First-principles data

1. Ba3Mg2 in P-3m1: DFT (r2SCAN) ⟨q_Bader⟩(Ba) 0.84 e, ⟨q_Bader⟩(Mg) -1.26 e
2. CaHfPd6 in P4/mmm: DFT (r2SCAN) ⟨q_Bader⟩(Ca) 1.32 e, ⟨q_Bader⟩(Hf) 1.86 e, ⟨q_Bader⟩(Pd) -0.53 e